Simulation summary

When LiVSeS (No. 164) is calculated with r2SCAN, the effective hole mass parallel to the ab plane is 2.3 m0 and the m_h* along c is 44 m0.

We ran r2SCAN on bismuth sesquioxide (Bi2O3) (No. 60) and found that its m_h* (∥ a) is 1.0 m0, its m_h* along c is 2.3 m0 and its m_h* (∥ b) is 4.1 m0.

We ran r2SCAN+rVV10 on RbTl2Br3 (Immm) and found that its m_h* (∥ b) is 0.41 m0, its m_h* (∥ a) is 1.6 m0 and its m_h* along c is 3.3 m0.

When (NO2)RhF6 (No. 10) is calculated with r2SCAN+rVV10, the m_h* (∥ a) is 23 m0 and the m_h* (∥ b) is 49 m0.